Relaxed structures from a DFT study of Ni on Ta's site in TaC (Fm-3m)

They can include metastable forms and reference structures, such as a clean host or a free molecule. Learned potentials proposed many of the starting structures, and made any amorphous part.

A periodic cell (C64NiTa63), relaxed in PBEsol:
128
Lattice="0 8.8778 8.8778 8.8778 0 8.8778 8.8778 8.8778 0" pbc="T T T"
Ni 0.364 0.365 0.364
C 2.219 2.223 2.221
Ta 4.436 2.221 2.219
C 4.436 4.44 2.215
C 6.654 6.657 2.212
C 8.867 8.87 2.248
Ta 11.085 8.876 2.21
Ta 2.217 2.221 4.438
C 4.436 2.217 4.438
C 2.213 4.44 4.438
Ta 4.439 4.443 4.441
C 6.657 4.438 4.436
Ta 8.87 4.445 4.443
C 4.435 6.66 4.436
Ta 6.659 6.662 4.434
C 8.874 6.659 4.428
Ta 11.089 6.658 4.432
Ta 4.442 8.874 4.443
C 6.655 8.878 4.428
C 11.095 8.878 4.432
C 8.875 11.099 4.432
Ta 8.868 8.872 4.455
Ta 13.327 8.874 4.451
C 6.654 2.214 6.655
C 4.435 4.438 6.658
Ta 6.659 4.436 6.661
C 8.874 4.43 6.657
Ta 11.089 4.434 6.655
C 2.21 6.657 6.655
Ta 4.432 6.663 6.661
C 6.653 6.657 6.655
Ta 8.875 6.661 6.659
C 11.091 6.657 6.655
Ta 13.306 6.658 6.656
C 4.426 8.878 6.657
Ta 6.657 8.878 6.659
C 8.873 8.877 6.657
Ta 11.091 8.879 6.657
C 13.313 8.875 6.661
C 6.653 11.095 6.655
Ta 8.875 11.095 6.657
C 11.093 11.097 6.658
Ta 13.311 11.092 6.659
Ta 6.654 13.309 6.656
C 8.871 13.317 6.661
Ta 11.089 13.315 6.659
Ta 11.085 2.212 8.874
C 8.867 2.251 8.868
Ta 4.442 4.445 8.872
C 6.655 4.43 8.876
C 11.095 4.434 8.876
Ta 8.868 4.458 8.87
C 4.426 6.659 8.876
Ta 6.657 6.661 8.877
C 8.873 6.659 8.875
Ta 11.091 6.659 8.877
C 13.314 6.663 8.873
C 2.247 8.87 8.868
Ta 4.454 8.872 8.87
C 6.655 8.877 8.875
Ta 8.867 8.871 8.869
C 11.073 8.877 8.875
Ta 13.278 8.869 8.867
C 15.516 8.866 8.864
C 4.43 11.099 8.876
Ta 6.655 11.095 8.877
C 8.874 11.077 8.875
Ta 11.091 11.094 8.878
C 13.317 11.093 8.874
Ta 15.555 11.054 8.873
C 6.659 13.317 8.873
Ta 8.865 13.282 8.867
C 11.089 13.321 8.874
C 8.862 15.52 8.864
Ta 11.051 15.558 8.873
C 8.875 4.434 11.097
Ta 11.095 4.439 11.097
C 6.653 6.657 11.093
Ta 8.875 6.659 11.093
C 11.093 6.66 11.095
Ta 13.311 6.661 11.09
C 4.43 8.878 11.097
Ta 6.655 8.879 11.093
C 8.874 8.877 11.075
Ta 11.091 8.88 11.093
C 13.317 8.876 11.09
Ta 15.555 8.875 11.052
C 6.656 11.097 11.095
Ta 8.876 11.095 11.093
C 11.092 11.095 11.093
Ta 13.309 11.092 11.09
C 15.534 11.092 11.09
Ta 17.75 11.089 11.087
Ta 6.658 13.315 11.09
C 8.873 13.321 11.09
Ta 11.088 13.313 11.09
C 13.311 13.315 11.091
Ta 15.532 13.312 11.09
C 11.088 15.538 11.09
Ta 13.308 15.535 11.09
Ta 8.872 15.558 11.053
Ta 6.654 6.658 13.307
C 8.871 6.663 13.315
Ta 11.089 6.661 13.313
C 6.659 8.875 13.315
Ta 8.865 8.869 13.279
C 11.089 8.876 13.319
Ta 6.658 11.092 13.313
C 8.873 11.092 13.319
Ta 11.088 11.092 13.31
C 13.311 11.093 13.313
Ta 15.532 11.092 13.31
C 11.089 13.315 13.313
Ta 13.312 13.316 13.314
C 15.532 13.315 13.313
Ta 17.748 13.33 13.329
C 13.312 15.536 13.313
C 8.862 8.866 15.518
C 11.088 11.092 15.535
Ta 13.308 11.092 15.533
C 13.312 13.315 15.534
C 15.529 15.533 15.53
Ta 11.051 8.875 15.556
Ta 8.871 11.054 15.556
Ta 17.747 15.567 15.565
Ta 15.563 17.75 15.565
Ta 15.563 15.568 17.748
Ta 13.327 13.33 17.75
